PdCaP2O7(001) (space group Imma), terminated by half a layer of Pd, with 2 O beneath by r²SCAN -> WF 6.17 eV
Al9Rh2(001) (space group P21/c), terminated by half a layer of Rh, with 2 Al beneath by r²SCAN -> WF 4.34 eV